DFT results

Compound, System, Method, Remark, "Log10 of the equilibrium fractional coverage by the intact molecule, ignoring reactions (250 °C)"
amorphous SiO2 with 4.1 OH/nm², "HfCl4 adsorbed on a full inhibitor layer of butanoic acid (bound by nPrCOOH + OH* → C4H7O2* + H2O; 3.4 per nm²), in-plane cell area 1.45 nm², pressure of the gas 10 Pa", transition-state theory on r2SCAN+rVV10, not checked against measurements; one patch of a glass that a learned potential made; the slab has a lower form; with estimated vibrations, 0.0
bare Ru(0001), "dicarbonyl(cyclopentadienyl)cobalt adsorbed on a full inhibitor layer of acetylacetone (enol) (bound by Hacac → C5H7O2* + ½ H2; 2.5 per nm²), 1.57 nm² cell, gas at 10 Pa", transition-state theory on optB88-vdW//r2SCAN+rVV10, not checked against measurements; it binds more strongly between the inhibitors; rates may be too high at low temperature; with estimated vibrations, -6.0
amorphous Si3N4 with 4.3 NH2 and 4.3 NH per nm², "Mo(C6H6)2 adsorbed on a full inhibitor layer of acetic acid (bound by AcOH + NH2* → C2H3O2* + NH3; 4.3 per nm²), less one molecule per cell,, 1.16 nm² cell, gas at 10 Pa", transition-state theory on rev-vdW-DF2//r2SCAN+rVV10, not checked against measurements; a structure isn't fully relaxed; one patch of a glass that a learned potential made; the slab has a lower form; with estimated vibrations, -6.4
W(110) (clean surface), "tetrakis(dimethylamido)zirconium adsorbed on a full inhibitor layer of bis(dimethylamino)dimethylsilane (bound by SiMe2(NMe2)2 → SiC4H12N* + C2H6N*; 1.3 per nm²), in-plane cell area 1.48 nm², pressure of the gas 10 Pa", transition-state theory on rev-vdW-DF2//r2SCAN+rVV10, not checked against measurements; with estimated vibrations, -9.5